{"compound": "c-elemental silicon", "system": "substitutional Mn dopant (Mn_Si)", "method": "HSE06", "remark": "less sure for a partly filled d or f shell; this method missed its lab check", "transition level above valence band (+1/0) [eV]": 0.15, "transition level below conduction band (+1/0) [eV]": 0.99, "transition level above valence band (0/-1) [eV]": 0.69, "transition level below conduction band (0/-1) [eV]": 0.45, "expt.": "Si (Fd-3m): defect level above the valence band 0.34 eV (for Mn, donor, substitutional Mn), defect level below the conduction band 0.43 eV (for Mn, donor), defect level below the conduction band 0.43 eV (for Mn, acceptor, substitutional Mn), defect level below the conduction band 0.43 eV (for Mn, acceptor, substitutional)"}
{"compound": "wurtzite aluminium nitride", "space_group": "P6_3mc", "system": "W at the Al position (W_Al)", "method": "G0W0@r2SCAN + r2SCAN relaxation energies", "remark": "spin-orbit coupling matters here, and is left out; less sure for a partly filled d or f shell; an unsure finite-size correction; the host's gap may be too narrow; not converged with the cell's size; not checked against measurements", "transition level above valence band (+3/+2) [eV]": 1.93}
{"compound": "MgO", "space_group": "Fm-3m", "system": "F on O's site next to N on O's site, in its lowest form at each charge", "method": "DD-r2SCAN", "remark": "not checked against measurements", "transition level above valence band (+1/0) [eV]": 3.25, "pressure coefficient of the transition level's height above the valence band (+1/0) [meV/GPa]": 2, "pressure coefficient of the transition level's depth below the conduction band (+1/0) [meV/GPa]": 63}
{"compound": "corundum-type gallia", "system": "B at the O position (B_O)", "method": "G0W0@r2SCAN + r2SCAN relaxation energies", "remark": "the host's gap may be too narrow; not converged with the cell's size; not checked against measurements", "transition level above valence band (-1/-2) [eV]": 4.68}
{"compound": "tungstic oxide", "space_group": "P2_1/c", "system": "Ca at the W position (Ca_W)", "method": "DD-RSH-CAM", "transition level above valence band (-2/-4) [eV]": 2.46, "transition level below conduction band (-2/-4) [eV]": 1.43}
{"compound": "ZrO2", "space_group": "P42/nmc", "system": "As on O's site", "method": "r2SCAN with HSE06 band edges", "remark": "the host's gap may be too narrow; this method missed its lab check", "transition level above valence band (+1/-1) [eV]": 3.62, "transition level below conduction band (+1/-1) [eV]": 2.09}
{"compound": "3C-SiC", "space_group": "F-43m", "system": "vacancy of C next to a vacancy of Si, in its lowest form at each charge", "method": "DD-r2SCAN", "remark": "not checked against measurements", "transition level above valence band (+1/0) [eV]": 1.33, "pressure coefficient of the transition level's height above the valence band (+1/0) [meV/GPa]": -11, "pressure coefficient of the transition level's depth below the conduction band (+1/0) [meV/GPa]": 9}
{"compound": "Sc adatom on free-standing monolayer 2H-WS2", "method": "dielectric-dependent range-separated hybrid r2SCAN", "remark": "such values missed their lab check", "transition level above valence band (+2/+1) [eV]": 0.60, "transition level below conduction band (+2/+1) [eV]": 2.32, "transition level relative to the vacuum level (+2/+1) [eV]": -5.83, "transition level above valence band (+1/0) [eV]": 1.96, "transition level below conduction band (+1/0) [eV]": 0.97, "transition level relative to the vacuum level (+1/0) [eV]": -4.48}